DFT results

According to HSE12s, a (110)-oriented surface of AuCu2Zn (#25) (4.3 Å thick) (remark: doubtful: it includes the strain energy of another functional's geometry) has a γ_surf of 0.89 J m-2. According to PBEsol, a (100)-oriented surface of GePt8 (#139) (16.5 Å thick) has a γ_surf of 1.88 J m-2. At the HSE06 level, a (001)-oriented surface of AsK (#19) (11.5 Å thick) shows a γ_surf of 0.19 J m-2. According to r²SCAN+rVV10, a (001)-oriented surface of Au3LaSr (#63) (9.1 Å thick) (remark: doubtful: it includes the strain energy of another functional's geometry) has a γ_surf of 1.07 J m-2. According to r²SCAN+SOC, a (100)-oriented surface of BaBiFS2 (#129) (6.3 Å thick) (remark: doubtful: this method may have relaxed the cell to another structure than the given one) has a γ_surf of 0.63 J m-2. At the r²SCAN+rVV10 level, the (010) surface of BaO6Cl2 (Fdd2) (6.7 Å film) (remark: doubtful: it includes the strain energy of another functional's geometry) shows a γ_surf of 0.32 J m-2. According to PET-OMat-S (machine-learned potential), a (100)-oriented surface of GeSc5Te4 (#87) (13.7 Å thick) has a γ_surf of 0.66 J m-2. According to MACE-MPA-0+D3(BJ) (machine-learned potential), a (110)-oriented surface of GaIrMgTi (#216) (19.7 Å thick) has a γ_surf of 2.08 J m-2. According to LDA, a (101)-oriented surface of Au3V (#129) (9.1 Å thick) (remark: doubtful: it includes the strain energy of another functional's geometry) has a γ_surf of 1.65 J m-2. According to HSE06, the (100) surface of Pd6CuZn2 (Fmmm) (6.0 Å film) (remark: doubtful: it includes the strain energy of another functional's geometry) has a γ_surf of 1.42 J m-2. At the HSE06 level, a (110)-oriented surface of RuSnTiV (#216) (11.1 Å thick) (remark: doubtful: it includes the strain energy of another functional's geometry) shows a γ_surf of 2.13 J m-2. According to r2SCAN, a (010)-oriented surface of AlGa2Ru3 (#65) (6.3 Å thick) has a γ_surf of 1.86 J m-2. At the PBEsol level, the (100) surface of CaNi3Sb2 (C2/m) (21.3 Å film) shows a γ_surf of 1.13 J m-2. According to BEEF-vdW, a (111)-oriented surface of Ir3Mn (#221) (6.5 Å thick) (remark: doubtful: it includes the strain energy of another functional's geometry) has a γ_surf of 2.31 J m-2. At the r2SCAN level, a (110)-oriented surface of ordered LaSe0.8S0.2 (#139) (6.0 Å thick) shows a γ_surf of 0.54 J m-2. At the WC level, a (010)-oriented surface of Ag2GeHgSSe3 (#8) (8.3 Å thick) (remark: doubtful: it includes the strain energy of another functional's geometry) shows a γ_surf of 0.42 J m-2.